Computed values

| Compound | Symmetry | Case | Functional | Result |
|---|---|---|---|---|
| Rb2SCl4IBr | I4mm, No. 107 | - | DFT (PBEsol) | bulk modulus 13 GPa |
| Mg3Zn2O5 | Immm | - | RS-DDH | calculated smallest direct gap 5.685 eV |
| Sc2PdAg | P4/mmm | - | r2SCAN+rVV10 | density of states within about 0.2 eV of the Fermi level 0.741 states/eV per atom; mean Fermi velocity 5.154 10⁵ m/s |
| PtNi4 | I4/m, No. 87 | -4.5% [110] uniaxial strain | BLYP | density of states within about 0.2 eV of the Fermi level 1.461 states/eV per atom; spin polarisation near the Fermi level -71.36 %; largest spin moment on one atom 0.636 μB |